First-principles data

hydroxylated w-ZnO(0001) with a bridging OH coverage of 5.6 nm⁻², P atom (bonded to 3 H, and to Zn of the surface) of intact adsorbed PH3, at a coverage of 0.92/nm² by r²SCAN+rVV10 (remark: the slab has an unscreened polarization field; a bond of the surface opens) → smallest bonded P–H distance 1.41 Å, maximum P–H bond length 1.43 Å, adsorbate–surface P–Zn bond length 2.44 Å, vertical distance above the highest heavy atom of the adsorbate-free surface 1.1 Å